amorphous InGaZnO4 with a low mass density of 4.75 g cm⁻³, O atom (bonded to 1 Ga and 2 Zn at 1.84 to 2.00 Å), quenched, defect-free, sample ID 1 / DFT (r2SCAN) (remark: such values missed their lab check; a learned potential made the glass) / quadrupole coupling C_Q of ¹⁷O: 5.47 MHz / field-gradient asymmetry η: 0.54